Task: estimate the PBEsol + Boltzmann transport with a constant mean free path result for SrNi<sub>2</sub>As<sub>2</sub> (I4/mmm, tetragonal) (r2SCAN-relaxed structure) (remark: not checked against measurements).
Answer: transverse orbital magnetoresistance Δρ/ρ (averaged over three axes, with field times mean free path at 100 T nm) 1.1 %, transverse orbital magnetoresistance Δρ/ρ (averaged over three axes, with field times mean free path at 1000 T nm) 35 %, longitudinal orbital magnetoresistance Δρ/ρ (averaged over three axes, with field times mean free path at 100 T nm) 0.38 % and longitudinal orbital magnetoresistance Δρ/ρ (averaged over three axes, with field times mean free path at 1000 T nm) 9.9 %

Q: What does DD-PBE0 on HSE06 geometries give for a Mn-on-Si substitution in 4H-SiC (4H polytype, charge -1, spin 2, on the quasi-cubic site of Si, about Cs symmetry, nucleus: Mn with 4 C at 2.01 to 2.04 Å, part of the defect and with the most spin)?
A: The net spin on the atom (in its Voronoi cell) is 3.692 electrons.